Simulation summary

* gas-phase ion-pair formation e⁻ + AsH2(NEtMe) → AsH(NEtMe)⁺ + H⁻ + e⁻: B2GP-PLYP-D3(BJ)//ωB97X-D3(BJ) (remark: not checked against measurements) thermochemical threshold Eth(0 K) 8.80 eV
* dissociative electron attachment to gas-phase SiF₃Br yielding F⁻ and SiF₂Br: ωB97M-V//ωB97X-D3(BJ) (remark: not checked against measurements) thermochemical threshold Eth(0 K) 3.50 eV
* gas-phase ion-pair formation e⁻ + PtMe → Pt⁻ + CH3⁺ + e⁻: CCSD(T)//ωB97X-D3(BJ) (remark: not checked against measurements) thermochemical threshold Eth(0 K) 10.66 eV
* the gas-phase ion-pair formation e⁻ + MoO2(NEt2) → MoO2⁻ + NEt2⁺ (rearranged) + e⁻: PBE0-D3(BJ)//ωB97X-D3(BJ) (remark: not checked against measurements) thermochemical threshold Eth(0 K) 6.91 eV
* gas-phase dissociative ionization e⁻ + SnMe(vinyl) → Sn(vinyl) + CH3⁺ + 2 e⁻: PBE0-D3(BJ)//ωB97X-D3(BJ) (remark: not checked against measurements) thermochemical threshold Eth(0 K) 12.31 eV
* gas-phase dissociative ionization e⁻ + iPrOH → CH3CH(CH2)OH⁺ (rearranged) + H + 2 e⁻, parent molecule: isopropanol: PBE0-D3(BJ)//ωB97X-D3(BJ) thermochemical threshold Eth(0 K) 9.92 eV
* the gas-phase dissociative ionization e⁻ + BCl3(NHMe2) → BCl3⁺ + HNMe2 + 2 e⁻: CCSD(T)//ωB97X-D3(BJ) (remark: not checked against measurements) thermochemical threshold Eth(0 K) 12.97 eV
* the gas-phase dissociative ionization e⁻ + HfF3(NMe2) → HfF3⁺ + NMe2 + 2 e⁻: B2GP-PLYP-D3(BJ)//ωB97X-D3(BJ) (remark: not checked against measurements) thermochemical threshold Eth(0 K) 12.25 eV
* the gas-phase dissociative ionization e⁻ + HiPr-amd → (CH3)2CHNHC(CH3)NC(CH3)2⁺ + H + 2 e⁻, parent molecule: N,N'-diisopropylacetamidine: B2GP-PLYP-D3(BJ)//ωB97X-D3(BJ) (remark: this method's mean absolute error is over its lab check's limit) thermochemical threshold Eth(0 K) 8.37 eV
* gas-phase dissociative electron attachment e⁻ + SnMe(OH)2 → Sn(OH)2⁻ + CH3: PBE0-D3(BJ)//ωB97X-D3(BJ) (remark: not checked against measurements) thermochemical threshold Eth(0 K) 0.26 eV
* gas-phase ion-pair formation e⁻ + ZnMe(NMe2) → ZnMe⁺ + NMe2⁻ + e⁻: PBE0-D3(BJ)//ωB97X-D3(BJ) (remark: not checked against measurements) thermochemical threshold Eth(0 K) 9.71 eV
* gas-phase dissociative ionization e⁻ + iPr-fmd → CH3CHNCHNCH(CH3)2 + CH3⁺ + 2 e⁻, parent molecule: the neutral radical of the N,N'-diisopropylformamidinato ligand: CCSD(T)//ωB97X-D3(BJ) (remark: not checked against measurements) thermochemical threshold Eth(0 K) 10.86 eV